Q: What does r2SCAN+rVV10 give for KTlSe (space group R3m)?
A: The bulk modulus K is 19 GPa.